First-principles data

| crystal | system | theory | remark | result |
|---|---|---|---|---|
| Si(111), with one H on each top Si atom | reaction Si-H* + MoO2Cl2 → Si-MoO2Cl* + HCl (ligand exchange on a hydrogen-ended surface), in-plane supercell area 1.15 nm² | rev-vdW-DF2//r²SCAN+rVV10 | not checked against measurements | Ea (relative to the adsorbed state) 1.44 eV; apparent activation energy (TS relative to the separated reactants) 1.15 eV; Eb,rev referenced to the adsorbed products 0.74 eV; maximum uphill energy along the full pathway through desorption, from any state to any later one 1.44 eV |
| otherwise clean Si(001)-2×1, with its top two layers of Ge | reaction Cl* + H* → HCl(g) (recombinative desorption) at the two atoms of one dimer (Ge-Cl and Ge-H), in-plane supercell area 2.36 nm² | rev-vdW-DF2//r²SCAN+rVV10 | r2SCAN+rVV10 missed its lab check on barriers | activation energy Ea 1.42 eV; Eb,rev referenced to the adsorbed products 0.11 eV; maximum uphill energy along the full pathway through desorption, from any state to any later one 1.57 eV |